Calculated properties

With r2SCAN, we obtain for the sodium magnesium ruthenium hydride NaMg2RuH7 (space group P6_3/mmc) a me* of 0.82 m₀.
Calculations on the zinc palladium fluoride Zn2PdF8 (space group C2/m) with r2SCAN yield a me* of 3.90 m₀.